We ran LAK on an O vacancy in a stack of amorphous Al2O3 between Mo(110) electrodes (3.3 Å from the electrode's outer plane at interface 2, in the amorphous Al2O3, at a site bonded to 3 Al, 8.9×10¹³ per cm²) (remark: one site in one model; includes a wider rearrangement of the stack; another form of the defect shifts it differently; only its sign was checked against measurements) and found that its electron barrier shift (positive for an increase in effective work function) is -0.60 eV.

We ran HSE06 on a TiN(111)/orthorhombic Hf0.5Zr0.5O2/TiN(111) heterostructure with one O atom replaced by F (distance to the outermost electrode plane 1.1 Å, interface 1, neighbours: 3 Ti, 1 Zr, sheet density 6.3×10¹³ cm⁻²) (remark: one site in one model; includes another atom's leaving its site; the oxide holds a little charge at the Fermi level; run without spin; only its sign was checked against measurements) and found that its electron barrier shift (positive for an increase in effective work function) is 0.00 eV.

We ran LAK on F_O in the TiN(001)/m-ZrO2(010)/TiN(001) stack (distance to the outermost electrode plane 2.0 Å, interface 1, neighbours: 1 Ti, 2 Zr, sheet density 9.2×10¹³ cm⁻²) (remark: one site in one model; the oxide holds a little charge at the Fermi level; only its sign was checked against measurements) and found that its electron barrier shift (positive for an increase in effective work function) is -0.09 eV.

We ran r²SCAN on W on Si's site in a stack of amorphous SiO2 between W(110) electrodes with 1.8 more O per nm² (2.2 Å from the electrode's outer plane at interface 1, at a site bonded to 4 O, 8.8×10¹³ per cm²) (remark: one site in one model; the defect moves or rebonds away from this site; includes another atom's leaving its site; includes a wider rearrangement of the stack; another form of the defect shifts it differently; only its sign was checked against measurements) and found that its electron barrier shift (positive for an increase in effective work function) is 0.27 eV.

When O_i in a TiN(111)/a-HfO2/TiN(111) stack with 5.2 extra O atoms/nm² (1.3 angstrom from the electrode's outer atomic plane at interface no. 2, 8.6×10¹³ per square centimetre) is calculated with HSE06 (remark: one site in one model; the defect moves or rebonds away from this site; includes a wider rearrangement of the stack; run without spin; only its sign was checked against measurements), the electron barrier shift (positive for an increase in effective work function) is 0.41 eV.

When interstitial H in a stack of monoclinic HfO2(001) between TaN(001) electrodes (3.3 Å inside the electrode from interface 1, 7.5×10¹³ per cm²) is calculated with r²SCAN (remark: one site in one model; includes a wider rearrangement of the stack; only its sign was checked against measurements), the electron barrier shift (positive for an increase in effective work function) is 0.00 eV.

We ran PBEsol on an O vacancy in a stack of amorphous HfO2 between W(110) electrodes with 6.2 more O per nm² (1.5 Å from the electrode's outer plane at interface 1, at a site bonded to 1 Hf + 2 W, 8.8×10¹³ per cm²) (remark: one site in one model; only its sign was checked against measurements) and found that its electron barrier shift (positive for an increase in effective work function) is -0.01 eV.

When N_i in the Ru(0001)-electrode/amorphous SiO2/Ru(0001)-electrode stack with 1.1 nm⁻² of excess O (1.0 angstrom from the electrode's outer atomic plane at interface no. 1, 10.5×10¹³ per square centimetre) is calculated with LAK (remark: one site in one model; only its sign was checked against measurements), the electron barrier shift (positive for an increase in effective work function) is 0.06 eV.

We ran LAK on Al on Hf's site in a stack of amorphous HfO2 and amorphous SiO2 between TiN(001) electrodes with 1.7 more O per nm² (2.4 Å from the electrode's outer plane at interface 1 (with the amorphous HfO2), at a site bonded to 1 N + 6 O, 8.6×10¹³ per cm²) (remark: one site in one model; only its sign was checked against measurements) and found that its electron barrier shift (positive for an increase in effective work function) is 0.22 eV.

When interstitial O in a stack of orthorhombic Hf0.5Zr0.5O2 between W(001) electrodes with 6.0 more O per nm² (electrode side of interface 1, 3.0 Å from the interface, 7.5×10¹³ /cm²) is calculated with PBEsol (remark: one site in one model; includes a wider rearrangement of the stack; only its sign was checked against measurements), the electron barrier shift (positive for an increase in effective work function) is -0.01 eV.

When O interstitial in a stack of monoclinic HfO2(010) between two Mo(110) electrodes (1.5 angstrom from the electrode's outer atomic plane at interface no. 1, 9.4×10¹³ per square centimetre) is calculated with r²SCAN (remark: one site in one model; only its sign was checked against measurements), the electron barrier shift (positive for an increase in effective work function) is 0.05 eV.

When Ti on Si's site in a stack of amorphous SiO2 between TiN(001) electrodes with 1.7 more O per nm² (2.1 Å from the electrode's outer plane at interface 1, at a site bonded to 1 N + 3 O, 8.6×10¹³ per cm²) is calculated with r²SCAN (remark: one site in one model; only its sign was checked against measurements), the electron barrier shift (positive for an increase in effective work function) is 0.24 eV.

When O_i in a TiN(001)/a-Al2O3/TiN(001) stack with 5.2 extra O atoms/nm² (1.7 angstrom from the electrode's outer atomic plane at interface no. 1, 8.6×10¹³ per square centimetre) is calculated with r²SCAN (remark: one site in one model; the defect moves or rebonds away from this site; includes another atom's leaving its site; includes a wider rearrangement of the stack; only its sign was checked against measurements), the electron barrier shift (positive for an increase in effective work function) is -0.50 eV.

We ran HSE06 on a Pt vacancy in a stack of amorphous HfO2 between Pt(111) electrodes (in the interfacial atomic layer of the electrode at interface 1, 1 O and 9 Pt nearest neighbours, areal density 9.9×10¹³ cm⁻²) (remark: one site in one model; run without spin; only its sign was checked against measurements) and found that its electron barrier shift (positive for an increase in effective work function) is -0.04 eV.

When F substituting for O in a stack of amorphous Al2O3 sandwiched between W(110) electrodes, with 6.2 nm⁻² of excess O (distance to the outermost electrode plane 1.8 Å, interface 1, neighbours: 1 Al, 3 W, sheet density 8.8×10¹³ cm⁻²) is calculated with LAK (remark: one site in one model; the defect moves or rebonds away from this site; only its sign was checked against measurements), the electron barrier shift (positive for an increase in effective work function) is 0.27 eV.

We ran HSE06 on La on Ru's site in a stack of amorphous HfO2 between Ru(0001) electrodes (distance to the outermost electrode plane 1.0 Å, interface 1, neighbours: 1 Hf, 9 Ru, sheet density 10.5×10¹³ cm⁻²) (remark: one site in one model; the defect moves or rebonds away from this site; run without spin; only its sign was checked against measurements) and found that its electron barrier shift (positive for an increase in effective work function) is -0.06 eV.